Calculated properties

formula, case, theory, remark, result
the gas-phase dissociation C2H5 → C2H4 + H, parent molecule: ethyl radical, B2GP-PLYP-D3(BJ)//ωB97X-D3(BJ), not checked against measurements, D_0 1.52 eV
"aqueous conversion of [Ga(C2H7O7P2)(H2O)4]²⁺ (octahedral, singlet, ligand bound by 2 phosphoryl O, protonated at alcohol O and phosphoryl O ×3) to [Ga(C2H7O7P2)(H2O)5]²⁺ (octahedral, singlet, ligand bound by 1 phosphoryl O, protonated at alcohol O and phosphoryl O ×3)", "balanced by liquid water; ligand, in any protonation state: 1-hydroxyethane-1,1-diphosphonate", LC-ωPBE-D3(BJ)/SMD//B3LYP-D4 with no outer waters, not checked against measurements, standard free energy change ΔG° at 25 °C 12.2 kJ mol⁻¹